α-cristobalite SiO$_2$(101) surface with 4.9 single silanol groups/nm², reaction Sn-O-H* + AlMe3 → Sn-O-AlMe2* + CH4 (next cycle's ligand exchange; following O-H* + SnCl4 → O-SnCl3* + HCl and then O-SnCl3* + H2O → O-SnCl2(OH)* + HCl and then O-SnCl2(OH)* + H2O → O-SnCl(OH)2* + HCl and then O-SnCl(OH)2* + H2O → O-Sn(OH)3* + HCl; the grafted Sn is bonded to one O and one OH of the surface), slab area 1.63 nm² per cell | transition-state theory on HSE06-D3(BJ)//r²SCAN+rVV10 (remark: r2SCAN+rVV10 missed its lab check on barriers; the starting surface has a lower form) | log_10 k(100 °C) for barrier crossing by the adsorbed reactant (k in s⁻¹) 5.5 | log_10 k(200 °C) for barrier crossing by the adsorbed reactant (k in s⁻¹) 6.9 | log_10 k(300 °C) for barrier crossing by the adsorbed reactant (k in s⁻¹) 7.9 | log_10 k(400 °C) for barrier crossing by the adsorbed reactant (k in s⁻¹) 8.5